Calculations on the Zr-F pair (Zr$_\text{Hf}$–F$_\text{O}$) in orthorhombic HfO$_2$ (hafnium dioxide) (space group Pca2$_1$, no. 29) (charge 0, spin 1/2, on the O site with 3 Hf at a mean 2.10 Å, about C1 symmetry, nucleus: Hf with 7 O at 2.04 to 2.26 Å, 3.48 Å from the atom with the most spin) with r2SCAN on HSE06 geometries (remark: hardly checked against measurements for such a metal; the electron may be partly the host's own; the isotropic part lacks core polarization) yield an isotropic ¹⁷⁷Hf hyperfine coupling a of 6.38 MHz and an axial ¹⁷⁷Hf hyperfine coupling b (A∥ = a + 2b) of -0.24 MHz.